- TiNbW₂Al₁₂ [Pmmm, No. 47], neutral antisite W on the Al sublattice (WAl) (site 1 of 6), 32-atom host supercell: DFT-PBEsol density of states within about 0.4 eV of the Fermi level 0.360 states/eV per atom
- La₂Rh₃PtP₄ [C222, No. 21], neutral antisite Pt on the Rh sublattice (PtRh) (4-fold site), 30-atom host supercell: vdW-DF2 density of states within about 0.4 eV of the Fermi level 0.473 states/eV per atom